Calculated properties

We ran G₀W₀@r2SCAN (with r2SCAN's spin-orbit coupling added) on SnKF3 (R3c) and found that its computed lowest direct G₀W₀ quasiparticle gap including SOC is 7.24 eV and its smallest vertical gap minus band gap by single-shot GW including spin-orbit effects is 0.21 eV.
When CdRbP (P6_3/mmc) is calculated with DFT-HSE06, the formation energy per atom is -0.39 eV/atom.
When double perovskite Ba2ScTaO6 (Fm-3m) is calculated with r2SCAN+rVV10, the calculated density is 7.16 g/cc and the cohesive energy is 6.98 eV/atom.
When NbLi3S4 (I-42m) is calculated with DFT-r2SCAN, the computed E_g^dir is 2.94 eV.
We ran DFT-PBEsol on Zn2NiMg (Fm-3m) and found that its calculated density is 6.58 g/cc and its DOS at E_F is 0.35 per eV per atom.
When Ti3MgN4 (R-3m) is calculated with DFT-PBEsol, the isochoric thermal pressure coefficient γ_V at 300 K calculated with PBEsol is 6.28 MPa/K.
When BeLiBO3 (Cc) is calculated with DFT-r2SCAN, the calculated density is 2.63 g/cc, the energy above the convex hull of competing phases is 40 meV atom⁻¹ and the cohesive energy is 6.01 eV/atom.
We ran an independent-particle absorption spectrum (r2SCAN, shifted to HSE06's gap) on K3Si3B2O10Cl (P1) (gap: HSE06, wavelength: 589, thickness: 500) and found that its computed blueshift of the optical absorption onset from the electronic band gap is 0.10 eV, its n(589 nm) is 1.59 and its optical anisotropy Δn (589 nm) is 0.014.
When AgSbF4 (C2221) is calculated with r2SCAN+rVV10, the V/N is 15.5 Å³ per atom.
When osbornite (TiN) is calculated with DFT-r2SCAN, the spin polarization of the current (negative for minority spin) is 0.0 %, the lowest Drude plasma frequency in any crystal direction is 7.86 eV, the maximum plasma frequency over all directions is 7.86 eV, the ρλ is 6.0 10⁻¹⁶ Ω m², the minimum ρλ over the transport axes is 6.0 10⁻¹⁶ Ω m² and the ρλ along the worst axis is 6.0 10⁻¹⁶ Ω m².
We ran Boltzmann equation in r2SCAN on orthorhombic SnCaO3 (temperature: 300) and found that its κ_l,avg at T = 300 K (r²SCAN) is 7.09 W m⁻¹ K⁻¹, its minimum principal component of κ_ph(300 K) from the BTE at the r²SCAN level is 6.82 W m⁻¹ K⁻¹, its κ_L,max/κ_L,min at 300 K (r2SCAN, BTE) is 1.09, its r2SCAN BTE mode-averaged phonon linewidth normalized by frequency at 300 K is 1.9 % and its relative coherence contribution to the lattice thermal conductivity at 300 K (BTE, r2SCAN) is 7 %. In the lab, it shows a thermal conductivity of 0.0302 W/(cm K) (ceramic, 317.9 K, sample density 5.08 g/cm3, water absorption 0.57%, longitudinal heat flow).
We ran DFT-r2SCAN on PrB2C2 (P4/mbm) (remark: 4f moments left out) and found that its magnetic moment is 0.00 Bohr magnetons per atom.
We ran DFT-r2SCAN on Sb5Te4 (C2/m) and found that its computed band gap is 0.00 eV.
We ran DFT-r2SCAN on PbHgPd3Se2 (R-3m) and found that its spin polarization of the current (negative for minority spin) is 0.0 %, its lowest Drude plasma frequency in any crystal direction is 2.75 eV, its maximum plasma frequency over all directions is 3.17 eV, its ρλ is 26.0 10⁻¹⁶ Ω m², its minimum ρλ over the transport axes is 23.3 10⁻¹⁶ Ω m² and its ρλ along the worst axis is 33.8 10⁻¹⁶ Ω m².
We ran DFT-r2SCAN on NpS3 (P2_1/m) and found that its computed E_g^dir is 0.17 eV.
We ran DFT-r2SCAN on KFePdO4 (P2/m) and found that its formation energy per atom is -1.24 eV/atom.